First-principles data

Compound; Space group; System; Method; Result
NiAs-type magnesium selenide; -; temperature: 300, mass of: Se, mass: 127.6; Boltzmann equation in r2SCAN+rVV10, with Se's mass set to 127.6; "mean lattice thermal conductivity at 300 K by the Boltzmann equation in r2SCAN, with one element's mass changed 4.80 W/(m K); lattice thermal conductivity in its best direction at 300 K by the Boltzmann equation in r2SCAN, with one element's mass changed 5.78 W/(m K); lattice thermal conductivity in its worst direction at 300 K by the Boltzmann equation in r2SCAN, with one element's mass changed 4.31 W/(m K); ratio of the best direction's lattice thermal conductivity to the worst's at 300 K by the Boltzmann equation in r2SCAN, with one element's mass changed 1.34; mean lattice thermal conductivity with one isotope of each element at 300 K by the Boltzmann equation in r2SCAN, with one element's mass changed 4.95 W/(m K); mean width of the phonons, as a share of their frequency, at 300 K by the Boltzmann equation in r2SCAN, with one element's mass changed 3.56 %"
Zn2SnSiN4; Pmn2_1; -; HSE06; calculated least direct gap 2.54 eV
Sc3SeS2; P6_3/mmc; -; PBEsol; bulk modulus 104 GPa
Cu2PSe3; Imm2; -; r2SCAN; magnetic moment 0.00 μB per atom